crystal  system  functional  remark  Ti segregation energy relative to the film centre (negative if favourable) [eV per Ti]
free-standing (001) slab of polar orthorhombic (Pca21) HfO2 with 6 cation layers  polar c axis, 1×2 cell, 2 OH⁻ on the P+ face, 2 H⁺ on the P− face and 1 Ti_Hf per 52 Å², Ti in the P− surface cation layer  one-shot HSE06 on r2SCAN+rVV10 orbitals and geometries  the same calculation in r2SCAN+rVV10 missed its lab check  -0.696
free-standing (001) slab of polar orthorhombic (Pca21) ZrO2 with 6 cation layers  Ti-doped in the outermost cation plane of the positive polar face, 1 Zr replaced per 1×2 cell of 53 Å², 2 OH⁻ per cell added to that face and 2 H⁺ to the negative face, polar axis c  PBEsol on r2SCAN+rVV10 geometries  the same calculation in r2SCAN+rVV10 missed its lab check  -0.902